Task: estimate the r2SCAN result for Cs2YAgF6 in Fm-3m, No. 225 ((110) biaxial strain, ε = +1.5%).
Answer: ΔE vs. the undeformed cell 1.456 meV atom⁻¹ and mean in-plane stress σ∥ (positive = tensile) 0.779 GPa

Task: estimate the MEAM (force field) result for CoFe in Cmmm, No. 65 (+4.5% strain along [100], no Poisson relaxation).
Answer: ΔE vs. the undeformed cell 16.39 meV atom⁻¹ and tension-positive uniaxial stress 9.729 GPa

Q: What does LDA give for Cd2PI in R3m (+1% uniaxial strain along [1-100])?
A: The ΔE vs. the undeformed cell is 0.515 meV atom⁻¹ and the tension-positive uniaxial stress is 0.555 GPa.

Q: What does PBE give for PtNi3Si4 in Pmc21 (-1.5% biaxial strain in the (001) plane) (remark: doubtful)?
A: The ΔE vs. the undeformed cell is 4.794 meV atom⁻¹.